| Formula | Symmetry | Case | Functional | Remark | Highest zone-center phonon frequency [cm-1] |
|---|---|---|---|---|---|
| N2S3O | Cc, #9 | P = 2 GPa | rVV10 | without LO-TO splitting | 1009 |
| L12-ordered Pt3Ni | - | - | DFT-PBEsol | without LO-TO splitting | 214 |